DFT results

With HSE06, we obtain for V_O defect in the interface region of SiO2 on GaN(1-100) (layer: amorphous SiO2, distance from interface 2: 5.4 Å, bonded atoms: 2 Si) (remark: one site in one model; a metastable level; this method missed its lab check) a trap energy ET − EV for the +1/0 transition, with respect to the a-SiO2 valence band of 1.36 eV and a separation between the amorphous SiO2 conduction-band edge and the +1/0 trap level, EC − Et of 6.12 eV.
With HSE06, we obtain for a vacant O site near the interface of SiO2 on the (001) surface of Si0.75Ge0.25 strained to Si (layer: amorphous SiO2, distance from interface 1: 2.7 Å, bonded atoms: 2 Si) (remark: one site in one model; one charge is only metastable; not converged with the cell's size; this method missed its lab check) a trap energy ET − EV for the +2/0 transition, with respect to the a-SiO2 valence band of 2.13 eV and a separation between the amorphous SiO2 conduction-band edge and the +2/0 trap level, EC − Et of 5.34 eV.
Calculations on near-interfacial oxygen vacancy in the SiO2/Si(110) system (layer: amorphous SiO2, distance from interface 2: 4.7 Å, bonded atoms: 2 Si) with HSE06 (remark: one site in one model; one charge is only metastable; this method missed its lab check) yield a trap energy ET − EV for the +1/0 transition, with respect to the a-SiO2 valence band of 1.10 eV and a separation between the amorphous SiO2 conduction-band edge and the +1/0 trap level, EC − Et of 6.37 eV.
Calculations on H interstitial near the nitrided SiO2/4H-SiC interface on the polar (0001) and (000-1) faces (in amorphous SiO2, 1.1 Å from interface 1 (nitrided SiO2 on Si-face 4H-SiC(0001)), bonded to 1 C for q = +2 and 1 Si for q = -1) with HSE06 (remark: one site in one model; this method missed its lab check) yield a trap energy ET − EV for the 0/-1 transition, with respect to the a-SiO2 valence band of 4.71 eV and a separation between the amorphous SiO2 conduction-band edge and the 0/-1 trap level, EC − Et of 2.76 eV.
With HSE06, we obtain for an O vacancy near the interface of monoclinic ZrO2(001) on amorphous SiO2 (1.5 Å into the monoclinic ZrO2 from interface 1, at a site bonded to 3 Zr) (remark: one site in one model; this method missed its lab check) a trap energy ET − EV for the 0/-1 transition, with respect to the a-SiO2 valence band of 5.44 eV and a separation between the amorphous SiO2 conduction-band edge and the 0/-1 trap level, EC − Et of 2.03 eV.
With HSE06, we obtain for a regular Si atom (as a self-trapping site) near the interface of monoclinic HfO2(001) on amorphous SiO2 (layer: amorphous SiO2, distance from interface 1: 0.6 Å, bonded atoms: 4 O) (remark: one site in one model; a metastable level; the carrier is trapped on other atoms nearby; this method missed its lab check) a trap energy ET − EV for the +1/0 transition, with respect to the a-SiO2 valence band of 1.51 eV, a separation between the amorphous SiO2 conduction-band edge and the +1/0 trap level, EC − Et of 5.97 eV, a trap energy above the monoclinic HfO2 valence band, 0/-1 transition of 5.68 eV, a (0/-1) defect level below EC of monoclinic HfO2 of 0.01 eV, a trap energy ET − EV for the 0/-1 transition, with respect to the a-SiO2 valence band of 6.22 eV and a separation between the amorphous SiO2 conduction-band edge and the 0/-1 trap level, EC − Et of 1.25 eV.
With HSE06, we obtain for an O vacancy near the interface of orthorhombic Hf0.5Zr0.5O2(100) on amorphous SiO2 (4.5 Å into the orthorhombic Hf0.5Zr0.5O2 from interface 2, at a site bonded to 1 Hf + 2 Zr) (remark: one site in one model; a metastable level; this method missed its lab check) a trap energy ET − EV for the -1/-2 transition, with respect to the a-SiO2 valence band of 5.49 eV and a separation between the amorphous SiO2 conduction-band edge and the -1/-2 trap level, EC − Et of 1.99 eV.
With HSE06, we obtain for oxygen vacancy near the a-SiO2/a-InGaZnO4 interface (model 2) (layer: amorphous InGaZnO4, distance from interface 1: 4.2 Å, bonded atoms: 3 Ga) (remark: one site in one model; one charge is only metastable; the glass itself may hold the carrier; includes a wider rearrangement of the stack; not converged with the cell's size; a lower structure may be missing; this method missed its lab check) a trap energy ET − EV for the +2/0 transition, with respect to the a-SiO2 valence band of 4.21 eV and a separation between the amorphous SiO2 conduction-band edge and the +2/0 trap level, EC − Et of 3.27 eV.
Calculations on an N vacancy near the interface, SiO2 on Si3N4 (layer: amorphous Si3N4, distance from interface 1: 3.1 Å, bonded atoms: 3 Si) with HSE06 (remark: one site in one model; a metastable level; the glass itself may hold the carrier; this method missed its lab check) yield a trap energy ET − EV for the +2/+1 transition, with respect to the a-SiO2 valence band of 2.63 eV and a separation between the amorphous SiO2 conduction-band edge and the +2/+1 trap level, EC − Et of 4.84 eV.
Calculations on a regular silicon-silicon bond near the interface of SiO2 on Si0.5Ge0.5(001) biaxially strained to match silicon (1.4 Å into the Si0.5Ge0.5 from interface 1, at a site bonded to 1 Ge + 1 O + 2 Si) with HSE06 (remark: one site in one model; one charge is only metastable; this method missed its lab check) yield a trap energy ET − EV for the 0/-1 transition, with respect to the a-SiO2 valence band of 4.86 eV and a separation between the amorphous SiO2 conduction-band edge and the 0/-1 trap level, EC − Et of 2.61 eV.
Calculations on a N3≡Ga• dangling bond near the SiO2/Al0.25Ga0.75N polar-face interfaces (in Al0.25Ga0.75N, 0.5 Å from the metal-polar Al0.25Ga0.75N(0001)/SiO2 interface (no. 1)) with HSE06 (remark: one site in one model; this method failed its lab check on Si and SiC) yield a trap energy ET − EV for the 0/-1 transition, with respect to the a-SiO2 valence band of 4.65 eV and a separation between the amorphous SiO2 conduction-band edge and the 0/-1 trap level, EC − Et of 2.82 eV.